RPBE on r2SCAN geometries run on V2N (divanadium nitride) [P-31m, trigonal], substitutional Rh on the N site, lowest-energy inequivalent site (remark: not checked against measurements) finished: E_sol(Rh) vs. bulk Rh and N2 = 5.43 eV
transition-state theory on r2SCAN+rVV10 run on H-terminated Ge(110) (one H per surface Ge atom), etch step (*Ge)(*GeH)2GeBr + H2O(g) → (*Ge)(*GeH)GeBr(OH) + *GeH2 (H2O breaking the Ge-Ge chain bond), 1.36 nm² slab model (remark: this method missed its lab check on barriers) finished: log10 of the rate of passage through the TS in s⁻¹ per free site from the gas-phase reactant at 1 Torr and 25 °C = -35.8, log10 of the rate of passage through the TS in s⁻¹ per free site from the gas-phase reactant at 1 Torr and 250 °C = -19.4, log10 of the rate of passage through the TS in s⁻¹ per free site from the gas-phase reactant at 1 Torr and 600 °C = -10.5, log10 of the rate constant in s⁻¹ for reaction from the adsorbed state at 25 °C = -30.3, log10 of the rate constant in s⁻¹ for reaction from the adsorbed state at 250 °C = -12.8
B3LYP-D4/C-PCM run on second activated complex formed as water breaks the Si–O bond of Si(OSiH3)(OH)2-OSiH3 (a cluster mimicking SiO2) in an aqueous medium, 6 further explicit waters, in pure water, associative path; at this point: H transfer finished: Si–O distance to the leaving group = 1.891 Å, modulus of the imaginary frequency ω_i = 517 cm-1
RPBE ΔSCF on r2SCAN+rVV10 geometries run on bare W(110) slab, Nb atom (in Cl2Nb; bonded to 2 Cl, and to 4 W of the surface) of reacted NbCl5 (split into Cl2Nb (on W) and 3 × Cl (on W)), at a coverage of 0.88/nm² (remark: not checked against measurements; other products may be lower; less sure for a transition metal in a compound) finished: E_B(Nb 3d5/2) + Φ(adsorbate-free surface) − E_B(Nb 3d5/2 of Nb bonded to 5 Cl in gas-phase NbCl5) = -6.25 eV
r2SCAN meta-GGA run on amorphous InGaO_x (In/Ga = 1/1), O atom (of a hydroxyl; neighbours Ga at 1.81 Å (which has 4 O), Ga at 1.90 Å (4 O); H at 1.016 Å; 1.02 Å from the defect) at interstitial H (charge -1; as a hydroxyl; nearest metals Ga at 2.4 Å, Ga at 2.6 Å, Ga at 2.6 Å, In at 2.7 Å and In at 3.4 Å) (remark: such values missed their lab check; a learned potential made the glass; metals trap two of the electrons, and in HSE06 such forms are almost never as stable as charge +1) finished: ¹⁷O quadrupolar coupling constant C_Q = 6.80 MHz, asymmetry η_Q of the quadrupole coupling tensor = 0.39
r2SCAN on r2SCAN+rVV10 geometries run on 2H-phase WSe2 (P63/mmc) with 4.17% V-for-W substitution (dopant concentration 6.7×10²⁰ cm⁻³), bulk layered host at its undoped r2SCAN+rVV10 lattice constants, regularly spaced neutral dopants, without spin-orbit effects (remark: the same calculation in HSE06 missed its lab check; the sampled k-points may miss some valleys) finished: hole optical effective mass = 0.928 mₑ, plasma energy E_p without background dielectric screening = 0.999 eV
ωB97X-D3(BJ) run on transition state of the gas-phase silylation Pt(acac)2 + SiHCl3 → Pt(SiCl3)(acac) + Hacac, singlet path, step 1 of 2; Hacac: acetylacetone (enol), acac: acetylacetonate finished: H-O bond distance (bond that forms during the reaction) = 2.43 Å, Mayer bond order for the hydrogen–oxygen bond established in the course of the reaction = 0.00
optB88-vdW//rev-vdW-DF2 run on Cu(P(CH3)3)(acac) adsorbed on Al-terminated θ-CuAl2(001) precovered with 8.2 O per nm², 1.83 nm² cell, acac: acetylacetonate (remark: the same calculation in rev-vdW-DF2 missed its lab check on clean surfaces; the surface itself rearranges; the layer rearranges into a lower form than its reference; it may split as it lands; the search may have missed a lower arrangement of the layer) finished: E_ads (negative if bound) = -3.85 eV
ωB97M-V/SMD//B3LYP-D4 run on first transition state in the aqueous cleavage of the Si-Si bond of Si(SiH3)3-SiH3 (a cluster model of silicon) by acid hydrolysis with H3O⁺, 3 further explicit waters, etchant at 1 mol/L, dissociative path; at this point: Si-Si breaks and 2 H transfers finished: WBI(Si–Si_leaving) = 0.49, IAO charge on the central Si atom = -0.04 e, leaving-silicon IAO charge = 0.60 e
RPBE//rev-vdW-DF2 run on Me-amd adsorbed on Ru(10-15) precovered with 13.3 O per nm², 1.35 nm² cell, Me-amd: N,N'-dimethylacetamidinate (remark: the same calculation in rev-vdW-DF2 missed its lab check on clean surfaces; the layer rearranges into a higher form than its reference, and a lower one may exist; the search may have missed a lower arrangement of the layer) finished: formation energy referenced to gas-phase CH4, NH3 and H2 = 5.75 eV, ΔΔE_ads vs. clean surface (positive = weaker binding) = 1.72 eV
r2SCAN+rVV10 run on otherwise clean Si0.75Ge0.25(001)-2×1, band of the bend of SiH bonded to three Si (mixed with the bend of SiH bonded to Ge and two Si; 2 modes per cell) at the reacting site before the step H* + H* → H2(g) (at the two atoms of one dimer (Si-H and Si-H)), A_cell = 2.4 nm² finished: harmonic band position averaged over modes with intensities as weights = 627 cm-1, harmonic wavenumber with deuterium substituted for hydrogen = 461 cm-1
HSE06 hybrid DFT run on InAl3As4 (indium aluminum arsenide) [P-43m, cubic], substitutional Ge on the In site, ordered structure, atoms exchanged with the bulk elements (remark: a lower state may be missing; not checked against measurements) finished: defect formation energy with E_F halfway between the VBM and CBM = 0.84 eV, stable charge state q at midgap E_F = 1 e, E_form at the VBM (q = +1) = -0.24 eV, E_form at the VBM (q = -1) = 3.66 eV
ωB97M-V//ωB97X-D3(BJ) run on pre-reaction complex of the gas-phase protolysis RhCl(PF3)2 + CH3CH(CH3)OH → Rh(CH3CH(CH3)O)(PF3)2 + HCl, spin singlet (remark: not checked against measurements) finished: enthalpy minus the summed enthalpies of the isolated reactants, all at 298 K = -123.2 kJ mol⁻¹
LAK on r2SCAN geometries run on amorphous InZnO_x (In/Zn = 1/5), H atom (of a hydroxyl; nearest O at 0.994 and 1.66 Å; its O has Zn at 1.99 Å (which has 5 O), Zn at 2.03 Å (4 O), In at 2.57 Å (4 O)) at interstitial H (charge -1; as a hydroxyl; nearest metals Zn at 2.4 Å, Zn at 2.4 Å, Zn at 2.7 Å, Zn at 2.7 Å and Zn at 3.0 Å) (remark: such values missed their lab check, which had only other elements; a learned potential made the glass; it may ionize in a larger cell; metals trap two of the electrons, and in HSE06 such forms are almost never as stable as charge +1; includes a lasting rearrangement of the glass) finished: ²H quadrupolar coupling constant (C_Q) = 0.204 MHz, asymmetry η_Q of the quadrupole coupling tensor = 0.08
HSE06 on r2SCAN geometries run on amorphous GaZnO_x (Ga/Zn = 1/2), Zn atom (bonded to 4 O; 3.78 Å from the defect) at interstitial H (charge -1; as a hydroxyl; nearest metals Ga at 2.4 Å, Ga at 2.5 Å, Zn at 2.8 Å, Ga at 2.8 Å and Zn at 3.3 Å) (remark: such values missed their lab check; a learned potential made the glass; it may ionize in a larger cell; metals trap two of the electrons, and in HSE06 such forms are almost never as stable as charge +1; includes a lasting rearrangement of the glass) finished: ⁶⁷Zn C_Q = 18.2 MHz
DD-r2SCAN run on β-Ga2O3 [C2/m], Zr on Ga's site next to a vacancy of Ga, in its lowest form at each charge (remark: not checked against measurements) finished: V_rel (q = 0) = 5.1 Å^3
HSE06 hybrid DFT run on GaN (gallium nitride), F in an interstitial position next to substitutional Mg on the Ga site, charge -1, spin 1/2, about Cs symmetry, nucleus: N with 4 Ga at 1.94 to 1.96 Å, 2.77 Å from the atom with the most spin finished: ¹⁴N isotropic hyperfine coupling constant = 13.4 MHz, ¹⁴N anisotropic hyperfine constant b (A∥ = a + 2b) = 4.01 MHz, ¹⁴N nuclear quadrupole coupling constant = 0.22 MHz, asymmetry of the EFG tensor = 0.01, spin-up minus spin-down electron count in the atom's Voronoi cell = 0.073 electrons, PAW-sphere s spin population of the atom = 0.006 electrons
r2SCAN meta-GGA run on amorphous InGaO_x (In/Ga = 1/5), In atom (bonded to 5 O and 1 H; to 6 O without the defect; 1.86 Å from the defect) at an O vacancy holding one H (charge -1; as H on metal; the missing O was bonded to 1 In and 2 Ga; nearest metals Ga at 1.3 Å, Ga at 1.8 Å, In at 2.4 Å, Ga at 3.1 Å and Ga at 3.6 Å) (remark: not checked against measurements; a learned potential made the glass; the structure isn't a minimum in HSE06; it may ionize in a larger cell; metals trap two of the electrons, and in HSE06 such forms are almost never as stable as charge +1; without the cell's charged background, about 0.2 eV higher per unit of positive charge; with the core hole its sign may differ) finished: initial-state indium 1s core-electron binding energy minus its mean value in the film without defects = -0.49 eV, In 1s binding energy shift in the initial-state approximation, relative to the same atom without the defect = -0.35 eV
DFT (PBEsol) run on polar orthorhombic (Pca21) HfO2 with Y on 12.5% of the cation sites and W on 6.25% of the cation sites, stress-free, one quasi-random Hf26Y4W2O64 cell (remark: not checked against measurements) finished: Hill average of the bulk modulus, K_H = 190 GPa, shear modulus (Voigt–Reuss–Hill average) = 98 GPa
r2SCAN+rVV10 run on vacuum-separated Hf0.5Zr0.5O2 (111) slab containing 6 cation planes and constructed from the non-centrosymmetric orthorhombic structure (space group Pca2_1), polar axis c, Hf and Zr in alternate planes, with 1 × (OH⁻ added on the positive face and H⁺ added on the negative face), doped with 2 Gd for Hf and 1 O vacancy per 45 Å² cell, dopants in the middle layers (remark: not checked against measurements; the doped film is only metastable; sensitive to the arrangement of H; its sign can depend on which middle layer the dopants took) finished: Δ[E_vac(+P face) − E_vac(−P face)] on doping = 0.37 eV
r2SCAN meta-GGA run on ZnInGaO4 (indium gallium zinc oxide) [R3m, rhombohedral], substitutional vanadium on the In site, modeled as ordered, net defect charge +1 e, total spin 1/2 finished: V self-force constant along the softest principal axis = 13.5 eV/Å², middle eigenvalue of the on-site force-constant matrix of V = 17.5 eV/Å², maximum principal value of the onsite force-constant tensor Φ_ii of the vanadium atom = 19.2 eV/Å²
DD-r2SCAN run on CdTe (cadmium telluride), Te interstitial, M_tot = 1 μ_B at q = +1, M_tot = 0 μ_B at q = 0 finished: (0/+) thermodynamic transition level above the valence band edge = 0.42 eV, (0/+) thermodynamic transition level below the conduction band edge = 1.38 eV
PBEsol ΔSCF on HSE06 geometries run on slab of Al0.25Ga0.75N with Si3N4-covered polar faces, Si atom (bonded to 3 N at 1.73 to 2.10 Å and 1 Ga at 2.53 Å; 2.5 Å from the defect's centre; 1.7 Å into the amorphous Si3N4 from the interface at the metal face (0001) of Al0.25Ga0.75N) at a Ga dangling bond (backed by three N) (charge -1; 0.5 Å into the Al0.25Ga0.75N from the interface at the metal face (0001) of Al0.25Ga0.75N) in a stack (remark: atoms' shifts narrowly missed their lab check; one small model of the interface; the defect has rebonded away from its first site; the frozen core made Si's shifts 12% too large in test molecules) finished: Si 2p core-electron binding energy shift (ΔCEBE), zeroed at the interior average of the amorphous Si3N4 film without the defect = -0.85 eV, Si 2p binding energy shift due to initial-state effects, relative to the line averaged over the interior of the amorphous Si3N4 before the defect is introduced = -0.26 eV, ΔBE(Si 2p), final-state component, w.r.t. avg. BE inside defect-free a-Si3N4 = -0.59 eV
RPBE ΔSCF on r2SCAN+rVV10 geometries run on clean (001)-oriented C54 TiSi2 surface, surface Ti atom (bonded to 8 Si, and to Cl and W of the adsorbate; level with the adsorbate-free surface's top heavy atom; one of 2 alike) beside reacted WCl6 (split into Cl3W (on Si and Ti) and 3 × Cl (on Ti)), at a coverage of 0.64/nm² (remark: its lab check passed, but had no case like this; the thin slab distorts; the surface is metastable, as it has a lower form; other products may be lower) finished: E_B(Ti 2p3/2) − E_B(substrate Ti 2p3/2) = 0.58 eV